Computed values

When interstitial Ru in wurtzite ZnO in P63mc is calculated with r2SCAN (remark: the spin is unsure; a lower state may be missing; this charge state isn't settled), the local moment on the Ru atom (charge +4, in its PAW sphere) is 1.47 μB, the local moment on the Ru atom (charge +3, in its PAW sphere) is 0.79 μB, the local moment on the Ru atom (charge +1, in its PAW sphere) is 2.27 μB and the local moment on the Ru atom (charge 0, in its PAW sphere) is 1.63 μB.
We ran r2SCAN on Ru on Ge's site in alpha-quartz GeO2 in P3121 (remark: the spin is unsure) and found that its local moment on the Ru atom (charge +2, in its PAW sphere) is 1.13 μB, its local moment on the Ru atom (charge +1, in its PAW sphere) is 0.61 μB, its local moment on the Ru atom (charge -1, in its PAW sphere) is 0.79 μB and its local moment on the Ru atom (charge -2, in its PAW sphere) is 1.44 μB.